{"formula": "low-density non-crystalline InGaZnO₄ (mass density 4.75 g/cm³)", "case": "Zn atom (neighbours O at 1.88, 1.96, 1.99 and 2.03 Å; nearest metal Zn at 2.73 Å), no defects, quench #6", "xc": "r2SCAN", "remark": "not checked against measurements; a learned potential made the glass", "initial-state Zn 1s binding energy relative to the average for zinc in the defect-free film [eV]": -0.35}